Calculated properties

## AlN(10-10), with one NH2 on each top Al and one H on each top N, reaction N-AlMeCl* + N → N-AlCl(CH2)* + NH (hydrogen abstraction by a radical; following N-H* + AlMe2Cl → N-AlMeCl* + CH4; the grafted Al is bonded to one N and one NH2 of the surface), 0.93 nm² cell
RPBE//r²SCAN+rVV10 results
remark: not checked against measurements
energy of reaction ΔEr (reactants and products both separated): 0.53 eV

## fluorinated monoclinic HfO2(-111), with 18.3 F per nm², ligand transfer F* + B(OCH3)3 → OCH3* + BF(OCH3)2, which hands OCH3 to a top Hf atom (originally bonded to 5 F and 3 O), 1.31 nm² cell
HSE06-D3(BJ)//r²SCAN+rVV10 results
remark: not checked against measurements; other bonds change too; the starting site has a lower form; the surface is metastable, as it has a lower form
energy of the adsorbed products relative to the separated reactants, before desorption: -0.46 eV

## reaction [CH3][N]1[SiH]2[N]([CH3])[C]12[CH3]* → cyclo[C(CH3)N(CH3)SiHN(CH3)]* on Ni(111)
optB88-vdW//rev-vdW-DF2 results
remark: not checked against measurements
reaction energy E_rxn, non-interacting separate adsorbates: 0.61 eV

## hydroxylated α-cristobalite SiO2(101) with 4.9 single silanols per nm², reaction O-GeCl3* + Sb(SiMe3)3 → O-GeCl2(Sb(SiMe3)2)* + SiMe3Cl (ligand swap with a co-reactant; following O-H* + GeCl4 → O-GeCl3* + HCl; the grafted Ge is bonded to one O of the surface), 1.63 nm² cell
r²SCAN+rVV10 results
remark: not checked against measurements
E_rxn (separated products vs. separated reactants): -1.36 eV
reaction energy ΔE, separated reactants → separated products, at the most favorable site found: -1.61 eV
E(adsorbed products) − E(separated reactants), before desorption: -1.99 eV
product desorption energy: 0.63 eV

## Zn2SiO4 (amorphous), reaction Zn-O + H2 → Zn-H + H-O of one molecule with one Zn-O bond, at one 2.01 Å bond picked for a low product, with the attacked Zn bonded to 5 O, and the leaving O to 1 Si and 2 Zn at angles of 95° and 140° to the bond
r²SCAN+rVV10 results
remark: this method missed its lab check on reaction energies; a learned potential made the glass; other bonds change too; the search is unsure in glasses with a metal; reducing the cations instead may be far more favourable
net reaction energy E_rxn (reference: molecule in vacuum and empty glass matrix, negative values favorable): -0.67 eV

## clean InAs(001)-β2(2×4), reaction PH2C(CH3)3(g) → PHC(CH3)3* + H* (dissociative adsorption) at the two atoms of one dimer (bare As and bare As), the dimer is a top one, 2.96 nm² cell
rev-vdW-DF2//r²SCAN+rVV10 results
remark: not checked against measurements
energy change on going from the separated reactants to the product: -0.20 eV

## reaction Ru(chd)(CO)3* + O* → Ru(chd)(CO)2* + CO2* on Ru(10-15), chd: 1,3-cyclohexadiene
RPBE//rev-vdW-DF2 results
remark: this method puts whole depositions too far uphill
reaction energy E_rxn, non-interacting separate adsorbates: 0.06 eV

## cyclo[C(CO)CHCHCHCH]* → cyclo[CCHCHCHCH]* + CO* on the Rh(100) surface
r²SCAN+rVV10//rev-vdW-DF2 results
remark: not checked against measurements
reaction energy E_rxn, non-interacting separate adsorbates: -0.20 eV

## surface I-transfer reaction between Al(N(CH3)2)2* and CuI* yielding Al(N(CH3)2)2I* and Cu* on Al/Cu-terminated η2-CuAl(001) (b < c < a)
RPBE//rev-vdW-DF2 results
remark: this method puts whole depositions too far uphill
reaction energy E_rxn, non-interacting separate adsorbates: 0.36 eV

## splitting of AlH3(N(CH3)3)* into AlH3* and N(CH3)3* on the Al/Ru termination of RuAl(110)
optB88-vdW//rev-vdW-DF2 results
remark: this method puts whole depositions too far uphill
reaction energy E_rxn, non-interacting separate adsorbates: 0.15 eV

## HCOOH(ads) → HCOO(ads) + H(ads) on acetylacetonate-covered Ir(211) (1.6 ligands/nm²), 1.82 nm² cell, acac: acetylacetonate
r²SCAN+rVV10//rev-vdW-DF2 results
remark: not checked against measurements; the layer rearranges into a lower form than its reference; the layer has a lower arrangement that the search missed; the search may have missed a lower arrangement of the layer
reaction energy E_rxn, non-interacting separate adsorbates: -1.42 eV

## the reaction HCl* → Cl* + H* on Ni-terminated δ-Ni2Si(100) (axes b < a < c) precovered with 2.9 PF3 per nm², 1.05 nm² cell
r²SCAN+rVV10//rev-vdW-DF2 results
remark: not checked against measurements
reaction energy E_rxn, non-interacting separate adsorbates: -1.04 eV

## dissociation of adsorbed Al(CH3)3 into adsorbed Al(CH3)2 and CH3 on the Al/Co-terminated CoAl(110) surface bearing 6.6 CO per nm², 0.91 nm² cell
r²SCAN+rVV10//rev-vdW-DF2 results
remark: this method puts whole depositions too far uphill; an adsorbed state may be short-lived; the slab's lower magnetic state isn't used
reaction energy E_rxn, non-interacting separate adsorbates: -1.23 eV

## bare hexagonal La2O3(0001), etch step (*Br)3(*O)2(*OH)2La → the surface without it + LaBr3(g) (LaBr3 leaving; once the site has reacted with 3 HBr), 1.20 nm² cell
RPBE//r²SCAN+rVV10 results
remark: not checked against measurements; other bonds change too
reaction energy including product desorption: 2.02 eV

## H-covered Ge(110) surface, apart from the reacting sites, reaction GeCl3* + H* → GeCl2* + HCl(g) (elimination from an adsorbed fragment; the group's Cl leaves with the other site's H) at two bonded surface atoms (Ge-GeCl3 and Ge-H), 1.36 nm² cell
r²SCAN+rVV10 results
remark: not checked against measurements
ΔE_rxn (separated products): 2.16 eV
reaction energy to the adsorbed products, before desorption: 1.88 eV
product desorption energy: 0.27 eV

## TeO2 (amorphous), reaction Te-O + NH3 → Te-NH2 + H-O of one molecule with one Te-O bond, mean over 3 typical bonds
r²SCAN on r²SCAN+rVV10 geometries results
remark: the same calculation in r2SCAN+rVV10 missed its lab check on reaction energies; a learned potential made the glass; many such bonds gave no path; at some sites the attacked bond doesn't fully break; at some sites the search may have missed a lower form
net reaction energy E_rxn (reference: molecule in vacuum and empty glass matrix, negative values favorable): 1.39 eV

## CH3I* → CH3* + I* step on Al-terminated D0₂₃-ZrAl3(110)
RPBE//rev-vdW-DF2 results
remark: not checked against measurements
reaction energy E_rxn, non-interacting separate adsorbates: -1.80 eV

## porous organosilica glass (SiCOH) with Me/Si = 2/3 (simulation cell: Si27C18O45H54), reaction Si-CH3 + CH3OH → Si-OCH3 + CH4 of one molecule with one Si-CH3 bond, at one 1.84 Å bond picked as typical, with the attacked Si bonded to 3 O and 1 C, and the leaving C to 3 H and 1 Si at angles of 109°, 111° and 112° to the bond
PBE0-D3(BJ) on r²SCAN+rVV10 geometries results
remark: the same calculation in r2SCAN+rVV10 missed its lab check on reaction energies; the glass is a bond-switching model
reaction energy E_rxn (w.r.t. the isolated molecule and bare glass, by-product outgassed, negative if downhill): -1.15 eV

## (100) silicon with a 2×1 dimer reconstruction and every dimer atom singly H-terminated, etch step H(g) → H (on the site's neighbour Si), with the surface's Si-Si parted (the first reaction of H• near the Si-Si back bond of (*Si)2(*SiH)SiH; biaxially strained by -2%), 1.14 nm² cell
rev-vdW-DF2//r²SCAN+rVV10 results
remark: not checked against measurements
E_rxn (product minus isolated reactants): -1.11 eV

## the reaction AlH(iPr-amd)* → Al(iPr-amd)* + H* on Al-terminated Ni2Al3(10-11), iPr-amd: N,N'-diisopropylacetamidinate
rev-vdW-DF2 results
remark: this method puts whole depositions too far uphill
reaction energy E_rxn, non-interacting separate adsorbates: 0.33 eV

## Mo(cyclo[CCHCHCHCHCH])* dissociation on Si-terminated Mo5Si3(110) (forming Mo* + cyclo[CCHCHCHCHCH]*)
RPBE//rev-vdW-DF2 results
remark: this method puts whole depositions too far uphill
reaction energy E_rxn, non-interacting separate adsorbates: 1.08 eV

## reaction Hf(cyclo[CCHCHCHCH])Cp(NH)Cl* → Hf(cyclo[CCHCHCHCH])Cp(NH)* + Cl* on Hf/N-terminated HfN(100)
RPBE//rev-vdW-DF2 results
remark: this method puts whole depositions too far uphill
reaction energy E_rxn, non-interacting separate adsorbates: -0.34 eV

## amorphous In2O3, reaction In-O + H2S → In-SH + H-O of one molecule with one In-O bond, at one 2.12 Å bond picked for a low transition state, with the attacked In bonded to 6 O, and the leaving O to 3 In at angles of 93° and 102° to the bond
PBE0-D3(BJ) on r²SCAN+rVV10 geometries results
remark: the same calculation in r2SCAN+rVV10 missed its lab check on reaction energies; a learned potential made the glass; other bonds change too; the search is unsure in glasses with a metal; the molecule falls apart with no barrier
net reaction energy E_rxn (reference: molecule in vacuum and empty glass matrix, negative values favorable): 0.66 eV

## δ-phase ZnCl2(100), ligand transfer Cl* + Hacac → acac* + HCl, which hands acac to a top Zn atom (originally bonded to 4 Cl), 1.82 nm² cell
HSE06-D3(BJ)//r²SCAN+rVV10 results
remark: not checked against measurements; the product has a lower form
reaction energy at infinite separation of both reactants and products: 0.91 eV
E_des of the gaseous product: 0.32 eV

## step Mo(N(CH3)2)4(NH3)* -> Mo(N(CH3)2)4(NH2)* + H* on the Mo/N-terminated β-Mo2N(001) slab
optB88-vdW//rev-vdW-DF2 results
remark: this method puts whole depositions too far uphill
reaction energy E_rxn, non-interacting separate adsorbates: -1.27 eV

## (0001) face of beta-Si3N4 carrying 6.0 OH and 6.0 NH groups per square nanometer, etch step (*N)2SiF2 + HF(g) → (*N)SiF3 + *NH (HF breaking the Si-N back bond; once the site has reacted with 1 HF; the site also has a dative bond to *NH2), 1.50 nm² cell
HSE06-D3(BJ)//r²SCAN+rVV10 results
remark: not checked against measurements; other bonds change too; the surface is metastable, as it has a lower form
reaction energy E_rxn of product formation at the best site located, referenced to infinitely separated reactants: -1.58 eV

## Zr2Al2O7 (amorphous), reaction Zr-O + NH3 → Zr-NH2 + H-O of one molecule with one Zr-O bond, mean over 3 typical bonds
PBE0-D3(BJ) on r²SCAN+rVV10 geometries results
remark: the same calculation in r2SCAN+rVV10 missed its lab check on reaction energies; a learned potential made the glass; the search is unsure in glasses with a metal; at some sites the attacked bond doesn't fully break; at some sites it includes a lasting rearrangement of the glass
net reaction energy E_rxn (reference: molecule in vacuum and empty glass matrix, negative values favorable): 2.17 eV

## reaction hfac* → CF2C(O)CHC(CF3)O* + F* on Al/Cu-terminated θ-CuAl2(101), hfac: hexafluoroacetylacetonate
r²SCAN+rVV10//rev-vdW-DF2 results
remark: not checked against measurements; the surface itself rearranges
reaction energy E_rxn, non-interacting separate adsorbates: -1.19 eV

## reaction Hf(CH3)(Cp)* → Hf(CH3)* + (Cp)* on Si-terminated HfSi(210) (axes b < c < a)
RPBE//rev-vdW-DF2 results
remark: this method puts whole depositions too far uphill
reaction energy E_rxn, non-interacting separate adsorbates: 1.55 eV

## unmodified α-Al2O3(0001) surface, ligand transfer O* + COCl2 → O-COCl* + Cl*, which hands Cl to a top Al atom (originally bonded to 3 O), 1.37 nm² cell
r²SCAN+rVV10 results
remark: not checked against measurements; includes a rearrangement of the surface
energy change from the separated reactants to the product: -2.46 eV

## the reaction H2* → 2 H* on Ru/Si-terminated CsCl-type RuSi(110) precovered with 14.4 Si per nm², 0.97 nm² cell
optB88-vdW//rev-vdW-DF2 results
remark: not checked against measurements; the surface itself rearranges
reaction energy E_rxn, non-interacting separate adsorbates: -0.56 eV

## reaction HMe-amd* → Me-amd* + H* on Co(0001), HMe-amd: N,N'-dimethylacetamidine, Me-amd: N,N'-dimethylacetamidinate
RPBE//rev-vdW-DF2 results
remark: not checked against measurements
reaction energy E_rxn, non-interacting separate adsorbates: -0.55 eV